When the (001) surface of Y3Ni2Zn9 in Immm (no spin) is calculated with DFT-r2SCAN, the surface energy is 1.13 J/m2. When LaAlSi2 in P-3m1 is calculated with DFT-r2SCAN, the bulk modulus is 79 GPa. When a (311) slab of magnesiochromite (magnesium chromite) is calculated with DFT-r2SCAN, the surface energy is 2.03 J/m2. When Tl2LaBr5 in Pnma is calculated with DFT-r2SCAN, the formation energy is -1.67 eV/atom. We ran DFT-r2SCAN on a (11-21) slab of Tb2PtGe3 in P6/mmm and found that its surface energy is 1.09 J/m2. When MnSb4O12 in P1 is calculated with DFT-HSE06, the density is 6.09 g/cm³ and the energy above competing phases is 69 meV/atom. We ran DFT-r2SCAN on BaInPb in P63/mmc and found that its density is 7.08 g/cm³, its energy above competing phases is -17 meV/atom, its cohesive energy is 3.09 eV/atom and its states at Fermi level is 0.11 per eV per atom. We ran DFT-r2SCAN on the (21-30) surface of C40 TaSi2 in P6422 and found that its surface energy is 2.36 J/m2.